Computed values

## interstitial S atom in the subsurface layers of the Al/Ru-terminated RuAl(110) slab, 1.3 S atoms/nm², most stable site up to 2.15 Å deep
RPBE on rescaled rev-vdW-DF2 geometries results
remark: the same calculation in rev-vdW-DF2 missed its lab check on pure metals; metastable, as a structure with a displaced host atom lies over 1 eV lower
S incorporation energy referenced to gaseous H$_2$S minus H$_2$ (negative means exothermic): 3.33 eV
ΔE relative to on-surface S: 5.08 eV